Simulation summary

Within DFT-r2SCAN, AlRhO2 (P63/mmc) is found to have an Al 3p electron count per atom (filled states) of 0.6, an occupied Al 3p band center relative to the Fermi level of -6.01 eV, a Rh 4d electron count per atom (filled states) of 7.9, an occupied Rh 4d band center relative to the Fermi level of -2.05 eV, an O 2p electron count per atom (filled states) of 5.1 and an occupied O 2p band center relative to the Fermi level of -5.05 eV. BaAuSn (Imm2) was studied in DFT-r2SCAN, where its Sn 5p electron count per atom (filled states) equals 3.5 and its occupied Sn 5p band center relative to the Fermi level equals -2.56 eV. Within DFT-r2SCAN, TlY(CO3)2 (C2/c) is found to have a Tl 6s electron count per atom (filled states) of 1.9, a Tl 6s-band center vs. VBM (occupied states) of -2.37 eV, a Tl 6p electron count per atom (filled states) of 0.5, a Tl 6p-band center vs. VBM (occupied states) of -3.40 eV, an Y 4d electron count per atom (filled states) of 1.1 and an Y 4d-band center vs. VBM (occupied states) of -4.16 eV. Within DFT-r2SCAN, TiIrGa5 (P4/mmm) is found to have a Ga 4p electron count per atom (filled states) of 2.1 and an occupied Ga 4p band center relative to the Fermi level of -4.48 eV. Nb5Ru10ZnB4 (P4/m) was studied in DFT-r2SCAN, where its Nb 4d electron count per atom (filled states) equals 4.0, its occupied Nb 4d band center relative to the Fermi level equals -2.91 eV, its Ru 4d electron count per atom (filled states) equals 7.3, its occupied Ru 4d band center relative to the Fermi level equals -2.97 eV, its Zn 3d electron count per atom (filled states) equals 9.9 and its occupied Zn 3d band center relative to the Fermi level equals -6.97 eV. Within DFT-r2SCAN, TiRhPdIn (F-43m) is found to have an In 5s electron count per atom (filled states) of 1.1, an occupied In 5s band center relative to the Fermi level of -6.78 eV, an In 5p electron count per atom (filled states) of 2.4 and an occupied In 5p band center relative to the Fermi level of -3.51 eV. Within DFT-r2SCAN, Ni7Ga (Fm-3m) is found to have a Ni 3d electron count per atom (filled states) of 8.8, an occupied Ni 3d band center relative to the Fermi level of -2.20 eV, a Ga 4s electron count per atom (filled states) of 1.3, an occupied Ga 4s band center relative to the Fermi level of -7.89 eV, a Ga 4p electron count per atom (filled states) of 2.7 and an occupied Ga 4p band center relative to the Fermi level of -4.59 eV. Ni3Mn3Te2O16 (Cm) was studied in r2SCAN+U, where its Te 5p electron count per atom (filled states) equals 1.2, its Te 5p-band center vs. VBM (occupied states) equals -6.60 eV, its O 2p electron count per atom (filled states) equals 4.9 and its O 2p-band center vs. VBM (occupied states) equals -3.70 eV. Within DFT-r2SCAN, LaRuSi2 (P21/m) is found to have a La 5d electron count per atom (filled states) of 2.3, an occupied La 5d band center relative to the Fermi level of -2.62 eV, a La 4f electron count per atom (filled states) of 0.2, an occupied La 4f band center relative to the Fermi level of -1.88 eV, a Ru 4d electron count per atom (filled states) of 7.5 and an occupied Ru 4d band center relative to the Fermi level of -2.66 eV. Mg5Sn4Bi (P4/mmm) was studied in DFT-r2SCAN, where its Sn 5s electron count per atom (filled states) equals 1.8, its occupied Sn 5s band center relative to the Fermi level equals -7.17 eV, its Sn 5p electron count per atom (filled states) equals 3.3, its occupied Sn 5p band center relative to the Fermi level equals -2.98 eV, its Bi 6s electron count per atom (filled states) equals 1.9 and its occupied Bi 6s band center relative to the Fermi level equals -11.26 eV. Within r2SCAN+rVV10, Sr3BiAs (P21/c) is found to have a Bi 6s electron count per atom (filled states) of 1.8, a Bi 6s-band center vs. VBM (occupied states) of -9.82 eV, a Bi 6p electron count per atom (filled states) of 4.9, a Bi 6p-band center vs. VBM (occupied states) of -1.24 eV, an As 4s electron count per atom (filled states) of 1.8 and an As 4s-band center vs. VBM (occupied states) of -9.21 eV. Ni15Ge4Si (P4/mmm) was studied in DFT-r2SCAN, where its Ni 3d electron count per atom (filled states) equals 8.9, its occupied Ni 3d band center relative to the Fermi level equals -2.04 eV, its Ge 4s electron count per atom (filled states) equals 1.5, its occupied Ge 4s band center relative to the Fermi level equals -9.83 eV, its Ge 4p electron count per atom (filled states) equals 3.0 and its occupied Ge 4p band center relative to the Fermi level equals -5.00 eV. YPd5As (P4/mmm) was studied in DFT-r2SCAN, where its Y 4d electron count per atom (filled states) equals 1.9, its occupied Y 4d band center relative to the Fermi level equals -3.18 eV, its Pd 4d electron count per atom (filled states) equals 9.3, its occupied Pd 4d band center relative to the Fermi level equals -3.27 eV, its As 4s electron count per atom (filled states) equals 1.6 and its occupied As 4s band center relative to the Fermi level equals -12.40 eV. Cu2Au2Ge (C2/m) was studied in DFT-r2SCAN, where its Cu 3d electron count per atom (filled states) equals 9.8, its occupied Cu 3d band center relative to the Fermi level equals -2.86 eV, its Au 5d electron count per atom (filled states) equals 9.7, its occupied Au 5d band center relative to the Fermi level equals -5.12 eV, its Ge 4s electron count per atom (filled states) equals 1.7 and its occupied Ge 4s band center relative to the Fermi level equals -8.72 eV. Within r2SCAN+rVV10, CsCuIn2Br8 (R-3) is found to have an In 5p electron count per atom (filled states) of 1.5, a Br 4p electron count per atom (filled states) of 5.4 and a Br 4p-band center vs. VBM (occupied states) of -3.11 eV. Within DFT-r2SCAN, Sr2Pd4AuGa3 (P-4m2) is found to have a Pd 4d electron count per atom (filled states) of 9.4, an occupied Pd 4d band center relative to the Fermi level of -3.20 eV, an Au 5d electron count per atom (filled states) of 9.7, an occupied Au 5d band center relative to the Fermi level of -4.48 eV, a Ga 4s electron count per atom (filled states) of 1.4 and an occupied Ga 4s band center relative to the Fermi level of -6.47 eV. Within DFT-r2SCAN, Y2Co2Ga (Immm) is found to have an Y 4d electron count per atom (filled states) of 2.1, an occupied Y 4d band center relative to the Fermi level of -2.09 eV, a Co 3d electron count per atom (filled states) of 7.8, an occupied Co 3d band center relative to the Fermi level of -2.17 eV, a Ga 4s electron count per atom (filled states) of 1.2 and an occupied Ga 4s band center relative to the Fermi level of -6.94 eV. Within DFT-r2SCAN, CsK2ReO4 (I-4) is found to have an O 2p electron count per atom (filled states) of 4.9 and an O 2p-band center vs. VBM (occupied states) of -3.26 eV. Nb2Cr3Al (R-3m) was studied in DFT-r2SCAN, where its Nb 4d electron count per atom (filled states) equals 4.2, its occupied Nb 4d band center relative to the Fermi level equals -1.98 eV, its Cr 3d electron count per atom (filled states) equals 5.2, its occupied Cr 3d band center relative to the Fermi level equals -1.80 eV, its Al 3p electron count per atom (filled states) equals 2.3 and its occupied Al 3p band center relative to the Fermi level equals -3.02 eV. C3H10CuO8 (P-1) was studied in r2SCAN+rVV10, where its Cu 3d electron count per atom (filled states) equals 9.2, its Cu 3d-band center vs. VBM (occupied states) equals -2.04 eV, its H 1s electron count per atom (filled states) equals 0.4, its H 1s-band center vs. VBM (occupied states) equals -7.29 eV, its C 2p electron count per atom (filled states) equals 2.2 and its C 2p-band center vs. VBM (occupied states) equals -6.16 eV. Within DFT-r2SCAN, Sr2ScHO3 (P4/nmm) is found to have a Sc 3d electron count per atom (filled states) of 1.3, a Sc 3d-band center vs. VBM (occupied states) of -2.12 eV, an O 2p electron count per atom (filled states) of 5.2, an O 2p-band center vs. VBM (occupied states) of -1.57 eV, a H 1s electron count per atom (filled states) of 1.6 and a H 1s-band center vs. VBM (occupied states) of -1.06 eV. Within DFT-r2SCAN, Sc4HfIr5 (P4/mmm) is found to have a Sc 3d electron count per atom (filled states) of 1.9, an occupied Sc 3d band center relative to the Fermi level of -3.00 eV, a Hf 5d electron count per atom (filled states) of 3.0, an occupied Hf 5d band center relative to the Fermi level of -3.91 eV, an Ir 5d electron count per atom (filled states) of 8.1 and an occupied Ir 5d band center relative to the Fermi level of -3.20 eV. Within DFT-r2SCAN, YMg3Cu8 (R3m) is found to have an Y 4d electron count per atom (filled states) of 2.7, an occupied Y 4d band center relative to the Fermi level of -2.54 eV, a Cu 3d electron count per atom (filled states) of 9.8 and an occupied Cu 3d band center relative to the Fermi level of -3.19 eV. Within r2SCAN+U, Ba3FeO5 (Pnma) is found to have a Ba 5p electron count per atom (filled states) of 5.9, a Ba 5p-band center vs. VBM (occupied states) of -11.38 eV, a Fe 3d electron count per atom (filled states) of 5.8, a Fe 3d-band center vs. VBM (occupied states) of -5.40 eV, an O 2p electron count per atom (filled states) of 5.2 and an O 2p-band center vs. VBM (occupied states) of -2.32 eV. Within r2SCAN+rVV10, Ag3TiS4 (P-43m) is found to have an Ag 4d electron count per atom (filled states) of 9.7, an occupied Ag 4d band center relative to the Fermi level of -3.65 eV, a Ti 3d electron count per atom (filled states) of 2.8, an occupied Ti 3d band center relative to the Fermi level of -2.37 eV, a S 3p electron count per atom (filled states) of 4.7 and an occupied S 3p band center relative to the Fermi level of -2.69 eV. C8H6Br2Cl2CuN4 (P21/c) was studied in r2SCAN+rVV10, where its Cu 3d electron count per atom (filled states) equals 9.4, its Cu 3d-band center vs. VBM (occupied states) equals -2.34 eV, its C 2p electron count per atom (filled states) equals 2.4, its C 2p-band center vs. VBM (occupied states) equals -5.94 eV, its N 2p electron count per atom (filled states) equals 3.4 and its N 2p-band center vs. VBM (occupied states) equals -5.13 eV. Within DFT-r2SCAN, WAlSi (P3212) is found to have a W 5d electron count per atom (filled states) of 5.4, an occupied W 5d band center relative to the Fermi level of -2.76 eV, an Al 3p electron count per atom (filled states) of 2.1, an occupied Al 3p band center relative to the Fermi level of -4.65 eV, a Si 3p electron count per atom (filled states) of 2.8 and an occupied Si 3p band center relative to the Fermi level of -4.31 eV. Within DFT-r2SCAN, La2PdSn2 (C2/m) is found to have a La 5d electron count per atom (filled states) of 2.1, an occupied La 5d band center relative to the Fermi level of -2.04 eV, a La 4f electron count per atom (filled states) of 0.1, an occupied La 4f band center relative to the Fermi level of -1.52 eV, a Pd 4d electron count per atom (filled states) of 9.3 and an occupied Pd 4d band center relative to the Fermi level of -3.08 eV. K4Cm2(CO3)3F4 (C2) was studied in DFT-r2SCAN, where its K 3p electron count per atom (filled states) equals 6.0, its K 3p-band center vs. VBM (occupied states) equals -12.01 eV, its Cm 6d orbital occupancy per atom equals 1.0, its ε_6d − E_VBM (Cm, occupied states) equals -3.97 eV, its Cm 5f orbital occupancy per atom equals 7.1 and its ε_5f − E_VBM (Cm, occupied states) equals -0.82 eV. LiSrN (P42/mmc) was studied in DFT-r2SCAN, where its N 2p electron count per atom (filled states) equals 4.8 and its N 2p-band center vs. VBM (occupied states) equals -1.02 eV. Within r2SCAN+rVV10, C7H9N2NaO6 (P-1) is found to have a H 1s electron count per atom (filled states) of 0.5 and a H 1s-band center vs. VBM (occupied states) of -6.98 eV. Within DFT-r2SCAN, Y8RhAg2 (C2/m) is found to have an Y 4d electron count per atom (filled states) of 2.1, an occupied Y 4d band center relative to the Fermi level of -1.33 eV, a Rh 4d electron count per atom (filled states) of 8.4, an occupied Rh 4d band center relative to the Fermi level of -2.66 eV, an Ag 4d electron count per atom (filled states) of 9.7 and an occupied Ag 4d band center relative to the Fermi level of -5.23 eV.